DFT results

| compound | system | functional | remark | lower limit of log10 of the uptake rate on TiSi$_2$(001) over that on HfO$_2$ at 150 °C | lower limit of log10 of the uptake rate on TiSi$_2$(001) over that on HfO$_2$ at 250 °C | lower limit of log10 of the uptake rate on TiSi$_2$(001) over that on HfO$_2$ at 350 °C | upper bound of the log10 uptake-rate ratio of TiSi$_2$(001) to HfO$_2$ at 150 °C | upper bound of the log10 uptake-rate ratio of TiSi$_2$(001) to HfO$_2$ at 250 °C | upper bound of the log10 uptake-rate ratio of TiSi$_2$(001) to HfO$_2$ at 350 °C |
|---|---|---|---|---|---|---|---|---|---|
| bare C54-TiSi2(001) versus amorphous HfO2 with 6.7 OH per nm² | initial uptake of tetrakis(dimethylamido)hafnium after the inhibitor butanethiol (100 Pa; a full layer wherever it stays), precursor at 10 Pa | transition-state theory on optB88-vdW//r2SCAN+rVV10 (no better than guessing on published processes) | r2SCAN+rVV10 missed its lab check on sticking probabilities; first steps on ideal surfaces, not a film's selectivity; one patch of a glass that a learned potential made; the limits are for a further step that takes 1 s or no time; the slab has a lower form; this approach missed its lab check on selectivity; uptake on HfO2 may be too low; uptake on TiSi2(001) is rough | -41.8 | -35.9 | -31.9 | -38.5 | -31.1 | -26.0 |